formula; space group; case; functional; remark; result
niobium molybdenum nitride NbMoN₂; P6̄; -1% uniaxial strain along [11-20]; PBEsol; -; "lattice constant c 5.747 Å; density 8.290 g/cm³; mean distance to the nearest neighbour 2.037 Å; shortest distance from Nb to its first shell of neighbours 2.007 Å; longest distance from Nb to its first shell of neighbours 2.151 Å; mean transverse strain 0.366 %"
titanium tantalum carbide TiTaC₂; R3m; -2% biaxial strain in the (0001) plane; PBE; -; "density of states within about 0.2 eV of the Fermi level 0.367 states/eV per atom; mean Fermi velocity 4.863 10⁵ m/s; energy relative to the unstrained cell 10.99 meV/atom; mean in-plane stress, positive in tension -6.526 GPa"
platinum zirconium sulfide PtZrS₄; P3̄m1; -; PBE+D3(BJ); -; "density 5.866 g/cm³; mean distance to the nearest neighbour 2.472 Å; lattice constant a 3.594 Å; lattice constant c 20.98 Å; mean distance from the Pt site to its 6 nearest neighbours 2.396 Å"
CuTiN2; P63/mmc; -; PBE; doubtful: it includes the strain energy of another functional's geometry; formation energy -0.2 eV/atom
YZr₂Ni₃Al₃ intermetallic; Imm2; -; PBE; -; "lattice constant a 7.130 Å; lattice constant b 12.09 Å; lattice constant c 6.992 Å; density 5.823 g/cm³; mean distance to the nearest neighbour 2.601 Å; shortest distance from Ni to its first shell of neighbours 2.449 Å"
Sc2Ti2O7; Fd-3m; -; MACE-MPA-0 (machine-learned potential); -; "longitudinal speed of sound in a polycrystal 8.825 km/s; transverse speed of sound in a polycrystal 4.848 km/s; elastic Debye temperature 725.6 K"
MoOS; P4/nmm; -; LDA; -; volume 13 Å³/atom
TiVGeSi₃; C2; -1.6% uniaxial strain along [001]; PBE; -; "lattice constant a 4.753 Å; lattice constant b 8.258 Å; lattice constant c 4.802 Å; density 5.125 g/cm³; mean distance to the nearest neighbour 2.504 Å; shortest distance from Ti to its first shell of neighbours 2.517 Å"
Sn₆As₃I₂Cl; C2/m; at 1.5 GPa; PBE; -; volume 29 Å³/atom
yttrium aluminum nitride YAlN₂; R3̄m; -; revPBE; -; volume 12 Å³/atom
hcp palladium; P6₃/mmc; -; r2SCAN; without LO-TO splitting; highest zone-center phonon frequency 213 cm-1
HfCo2Si2; I4/mmm; -; PBE; -; volume 13 Å³/atom
copper lead oxide Cu₂PbO₂; C2/c; -2.25% biaxial strain in the (001) plane, other dimensions held; PBE; doubtful; hole mass (harmonic mean over directions) 1.422 m_e
Mo3S4Se2; -; sheet, +0.5% biaxial strain in its plane; GFN1-xTB (tight binding); -; lowest optical phonon at the zone centre (negative if imaginary) 86.77 cm⁻¹
Hf3SnS3Se5; P3m1; -; HSE03; -; calculated smallest direct gap 1.473 eV
WMo₂ intermetallic; C2/m; -; EAM (force field); -; volume 16 Å³/atom